{"formula": "tetragonal As2 Cs1 Cu1 Ni1", "sg": "P4/nmm", "xc": "DFT (r2SCAN)", "ρ [g/cm³]": 5.72, "signed distance to the hull of all other phases (positive above) [meV/atom]": 67, "cohesion energy [eV atom⁻¹]": 3.33, "D(E_F) [per eV per atom]": 0.58}
{"formula": "hexagonal Mn1 Mo1 N2", "sg": "P6_3/mmc", "xc": "DFT (r2SCAN)", "ρ [g/cm³]": 7.44, "signed distance to the hull of all other phases (positive above) [meV/atom]": -56, "cohesion energy [eV atom⁻¹]": 5.25}
{"formula": "orthorhombic Ca1 Cu2 La1 Si3 Sr1 Zn1", "sg": "Ama2", "xc": "DFT (r2SCAN)", "ρ [g/cm³]": 4.61, "signed distance to the hull of all other phases (positive above) [meV/atom]": 23, "cohesion energy [eV atom⁻¹]": 3.99, "D(E_F) [per eV per atom]": 0.23}
{"formula": "monoclinic Ga1 Mo1 O3", "sg": "C2/m", "xc": "r²SCAN+U", "ρ [g/cm³]": 5.91, "signed distance to the hull of all other phases (positive above) [meV/atom]": -9}
{"formula": "rhombohedral B2 Be3 N2 O3", "sg": "R3m", "xc": "DFT (r2SCAN)", "ρ [g/cm³]": 3.23, "signed distance to the hull of all other phases (positive above) [meV/atom]": 106}
{"formula": "cubic Co3 Fe1 Mn2 Si2", "sg": "Pn-3m", "xc": "DFT (r2SCAN)", "ρ [g/cm³]": 7.66, "signed distance to the hull of all other phases (positive above) [meV/atom]": 44, "cohesion energy [eV atom⁻¹]": 4.72, "D(E_F) [per eV per atom]": 0.45}
{"formula": "MgIn2Te4", "sg": "I-4", "xc": "r²SCAN+rVV10", "ρ [g/cm³]": 5.15, "signed distance to the hull of all other phases (positive above) [meV/atom]": -11, "cohesion energy [eV atom⁻¹]": 3.05, "measured": "MgIn2Te4 (β-Cu2HgI4 type, I-42m): density 5.39 g/cm³"}
{"formula": "monoclinic As2 Fe1 Mo1", "sg": "P2_1/m", "case": "spin-restricted", "xc": "DFT (r2SCAN)", "ρ [g/cm³]": 8.43, "cohesion energy [eV atom⁻¹]": 4.08, "D(E_F) [per eV per atom]": 0.80}
{"formula": "TlZr2Se4", "sg": "Cmcm", "xc": "r²SCAN+rVV10", "ρ [g/cm³]": 6.72, "signed distance to the hull of all other phases (positive above) [meV/atom]": 72, "cohesion energy [eV atom⁻¹]": 4.88, "D(E_F) [per eV per atom]": 0.36}
{"formula": "monoclinic Co5 Ir13 Mn2", "sg": "Cm", "xc": "DFT (r2SCAN)", "ρ [g/cm³]": 17.91, "signed distance to the hull of all other phases (positive above) [meV/atom]": 61, "cohesion energy [eV atom⁻¹]": 6.19, "D(E_F) [per eV per atom]": 0.91}
{"formula": "tetragonal Bi2 N5 Na2 Zr10", "sg": "I-4m2", "xc": "DFT (r2SCAN)", "ρ [g/cm³]": 6.55, "cohesion energy [eV atom⁻¹]": 5.78, "D(E_F) [per eV per atom]": 0.484}
{"formula": "orthorhombic Mo2 S4 Se2 Si1", "sg": "Cmm2", "xc": "r²SCAN+rVV10", "ρ [g/cm³]": 4.02, "signed distance to the hull of all other phases (positive above) [meV/atom]": 44, "cohesion energy [eV atom⁻¹]": 4.63}
{"formula": "cubic Ge1 Tc2 V1", "sg": "Fm-3m", "xc": "r²SCAN+rVV10", "ρ [g/cm³]": 9.76, "signed distance to the hull of all other phases (positive above) [meV/atom]": -38, "cohesion energy [eV atom⁻¹]": 5.96, "D(E_F) [per eV per atom]": 0.47}
{"formula": "rhombohedral As1 Bi1", "sg": "R32", "case": "spin-restricted", "xc": "r²SCAN+rVV10", "ρ [g/cm³]": 7.75, "cohesion energy [eV atom⁻¹]": 2.75, "D(E_F) [per eV per atom]": 0.265}
{"formula": "orthorhombic Na2 O5 Si2", "sg": "Cmme", "xc": "DFT (r2SCAN)", "ρ [g/cm³]": 2.33, "signed distance to the hull of all other phases (positive above) [meV/atom]": 33, "cohesion energy [eV atom⁻¹]": 5.55, "measured": "Na2 O5 Si2 (β, P21/c): density 2.567 g/cm³ (X-ray density, X-ray diffraction)"}
{"formula": "cubic LaAlO3", "sg": "Pm-3m", "xc": "DFT (r2SCAN)", "ρ [g/cm³]": 6.54, "signed distance to the hull of all other phases (positive above) [meV/atom]": -67, "cohesion energy [eV atom⁻¹]": 6.82, "measured": "LaAlO3 (pseudocubic perovskite, R-3c): density 6.51 g/cm³ (single crystal, 298 K)"}
{"formula": "Cs8Mo3AsO16", "sg": "P-1", "case": "no spin", "xc": "r²SCAN+U", "ρ [g/cm³]": 4.31}
{"formula": "CdGeO3 perovskite", "sg": "Pnma", "xc": "DFT (r2SCAN)", "ρ [g/cm³]": 7.54, "signed distance to the hull of all other phases (positive above) [meV/atom]": 82, "cohesion energy [eV atom⁻¹]": 4.26, "measured": "CdGeO3 (diopside type, C2/c): density 5.7 g/cm³ (direct density measurement)"}
{"formula": "orthorhombic C2 Mo3 Ni11", "sg": "Cmmm", "xc": "DFT (r2SCAN)", "ρ [g/cm³]": 8.99, "signed distance to the hull of all other phases (positive above) [meV/atom]": 231, "cohesion energy [eV atom⁻¹]": 5.01, "D(E_F) [per eV per atom]": 0.76}
{"formula": "triclinic Mg1 O7 S2", "sg": "P-1", "xc": "DFT (r2SCAN)", "ρ [g/cm³]": 2.46, "signed distance to the hull of all other phases (positive above) [meV/atom]": -72, "cohesion energy [eV atom⁻¹]": 4.54}
{"formula": "Sr2BiO4", "sg": "Pbam", "xc": "r²SCAN+rVV10", "ρ [g/cm³]": 6.65, "signed distance to the hull of all other phases (positive above) [meV/atom]": 33, "cohesion energy [eV atom⁻¹]": 4.87, "D(E_F) [per eV per atom]": 0.29}
{"formula": "orthorhombic As4 Sc5 Se1", "sg": "Immm", "xc": "r²SCAN+rVV10", "ρ [g/cm³]": 4.94, "signed distance to the hull of all other phases (positive above) [meV/atom]": 3, "cohesion energy [eV atom⁻¹]": 5.30, "D(E_F) [per eV per atom]": 0.20}
{"formula": "cubic Ni1 Sn2", "sg": "Fm-3m", "xc": "DFT (r2SCAN)", "ρ [g/cm³]": 8.17, "signed distance to the hull of all other phases (positive above) [meV/atom]": 11, "cohesion energy [eV atom⁻¹]": 3.85, "D(E_F) [per eV per atom]": 0.37}
{"formula": "orthorhombic Fe1 Ni2 S3", "sg": "Imm2", "xc": "DFT (r2SCAN)", "ρ [g/cm³]": 4.49, "cohesion energy [eV atom⁻¹]": 4.28, "D(E_F) [per eV per atom]": 0.403}